DFT results

With WC, we obtain for CrB-type yttrium monosilicide (-4.5% [010] uniaxial strain, lateral dimensions fixed) a density of states within about 0.2 eV of the Fermi level of 0.516 states/eV per atom, a mean Fermi velocity of 4.413 10⁵ m/s, an energy relative to the unstrained cell of 32.89 meV/atom and a uniaxial stress, positive in tension of -11.48 GPa.
With MS2, we obtain for V2MoPd in P4/mmm a density of states within about 0.2 eV of the Fermi level of 1.171 states/eV per atom and a mean Fermi velocity of 2.756 10⁵ m/s.
Calculations on NbW in Cmme with r²SCAN yield a density of states within about 0.2 eV of the Fermi level of 0.648 states/eV per atom, a mean Fermi velocity of 6.007 10⁵ m/s, a Drude plasma energy (mean over directions) of 7.122 eV, a resistivity times mean free path, ρλ (mean over directions) of 7.684 10⁻¹⁶ Ω m² and an energy relative to the Cmmm structure of 4.88 meV/atom.
With r²SCAN, we obtain for scandium disilicide (ScSi2) in I4_1/amd (with the lattice vectors of YSi2) a density of states within about 0.2 eV of the Fermi level of 0.501 states/eV per atom, a Drude plasma energy (mean over directions) of 5.201 eV, a Drude plasma energy (in the basal plane) of 4.843 eV, a Drude plasma energy (along c) of 5.851 eV, a resistivity times mean free path, ρλ (mean over directions) of 11.95 10⁻¹⁶ Ω m² and a resistivity times mean free path, ρλ (in the basal plane) of 13.01 10⁻¹⁶ Ω m².
Calculations on V6GaSb in Pm-3 (with the lattice vectors of V6SnSb) with WC yield a density of states within about 0.2 eV of the Fermi level of 1.670 states/eV per atom.
Calculations on YGaAl2 in P4/mmm with PBEsol+SOC yield a density of states within about 0.2 eV of the Fermi level of 0.400 states/eV per atom.
Calculations on Rh2AgZn3 in P4/mmm with AM05 yield a density of states within about 0.2 eV of the Fermi level of 0.248 states/eV per atom.
With optB88-vdW, we obtain for alpha-Sn in Fd-3m (+4.5% shear strain between [110] and [001]) a density of states within about 0.2 eV of the Fermi level of 0.095 states/eV per atom, an energy relative to the unstrained cell of 5.472 meV/atom and a shear stress of 1.070 GPa.